Relaxed structures from a DFT study of the reaction H2O* + Cl* → HCl* + OH* on Ir(111) precovered with 7.8 Cl per nm²

They can include metastable forms and reference structures, such as a clean host or a free molecule. Learned potentials proposed many of the starting structures, and made any amorphous part.

A slab (Cl8Ir96), relaxed in rev-vdW-DF2 with the first 64 atoms held:
104
Lattice="10.9144 0 0 -5.4572 9.4522 0 0 0 30" pbc="T T F"
Ir 1.364 0.788 6
Ir 4.093 0.788 6
Ir 6.822 0.788 6
Ir 9.55 0.788 6
Ir 0 3.151 6
Ir 2.729 3.151 6
Ir 5.457 3.151 6
Ir 8.186 3.151 6
Ir -1.364 5.514 6
Ir 1.364 5.514 6
Ir 4.093 5.514 6
Ir 6.822 5.514 6
Ir -2.729 7.877 6
Ir 0 7.877 6
Ir 2.729 7.877 6
Ir 5.457 7.877 6
Ir 0 0 8.228
Ir 2.729 0 8.228
Ir 5.457 0 8.228
Ir 8.186 0 8.228
Ir -1.364 2.363 8.228
Ir 1.364 2.363 8.228
Ir 4.093 2.363 8.228
Ir 6.822 2.363 8.228
Ir -2.729 4.726 8.228
Ir 0 4.726 8.228
Ir 2.729 4.726 8.228
Ir 5.457 4.726 8.228
Ir -4.093 7.089 8.228
Ir -1.364 7.089 8.228
Ir 1.364 7.089 8.228
Ir 4.093 7.089 8.228
Ir 0 1.575 10.456
Ir 2.729 1.575 10.456
Ir 5.457 1.575 10.456
Ir 8.186 1.575 10.456
Ir -1.364 3.938 10.456
Ir 1.364 3.938 10.456
Ir 4.093 3.938 10.456
Ir 6.822 3.938 10.456
Ir -2.729 6.301 10.456
Ir 0 6.301 10.456
Ir 2.729 6.301 10.456
Ir 5.457 6.301 10.456
Ir -4.093 8.665 10.456
Ir -1.364 8.665 10.456
Ir 1.364 8.665 10.456
Ir 4.093 8.665 10.456
Ir 1.364 0.788 12.684
Ir 4.093 0.788 12.684
Ir 6.822 0.788 12.684
Ir 9.55 0.788 12.684
Ir 0 3.151 12.684
Ir 2.729 3.151 12.684
Ir 5.457 3.151 12.684
Ir 8.186 3.151 12.684
Ir -1.364 5.514 12.684
Ir 1.364 5.514 12.684
Ir 4.093 5.514 12.684
Ir 6.822 5.514 12.684
Ir -2.729 7.877 12.684
Ir 0 7.877 12.684
Ir 2.729 7.877 12.684
Ir 5.457 7.877 12.684
Ir 0.001 0.011 14.9
Ir 1.355 2.357 14.9
Ir 4.113 2.351 14.904
Ir 6.823 2.375 14.9
Ir 0.02 4.715 14.904
Ir 2.729 4.737 14.9
Ir 8.176 4.72 14.9
Ir -4.073 7.078 14.904
Ir -1.363 7.101 14.9
Ir 4.083 7.083 14.9
Ir -0.01 9.445 14.9
Ir 2.748 9.441 14.904
Ir 2.715 0.008 14.955
Ir 9.537 2.371 14.955
Ir 5.444 4.734 14.955
Ir 1.351 7.096 14.955
Ir 2.727 1.557 17.078
Ir 5.443 1.583 17.052
Ir 8.201 1.586 17.078
Ir -1.366 3.92 17.078
Ir 1.35 3.946 17.052
Ir 4.108 3.949 17.078
Ir -2.743 6.309 17.052
Ir 0.015 6.312 17.078
Ir 5.455 6.283 17.078
Ir 1.363 8.646 17.078
Ir -4.078 8.675 17.078
Ir 4.079 8.673 17.052
Ir -0.01 1.581 17.158
Ir 6.811 3.944 17.158
Ir 2.719 6.307 17.158
Ir -1.375 8.67 17.158
Cl 6.864 0.763 18.981
Cl 2.77 3.127 18.981
Cl -1.325 5.491 18.981
Cl 5.499 7.853 18.981
Cl -0.194 1.687 19.471
Cl 6.628 4.05 19.471
Cl 2.535 6.413 19.471
Cl -1.557 8.776 19.471
